First-principles data

- amorphous gallium-zinc oxide (1:5 Ga:Zn), Zn atom (bonded to 4 O at 1.91 to 2.02 Å), defect-free, quenched sample 6: r²SCAN (remark: such values missed their lab check; a learned potential made the glass) ⁶⁷Zn NMR quadrupolar coupling parameter C_Q -13.2 MHz, quadrupolar asymmetry 0.56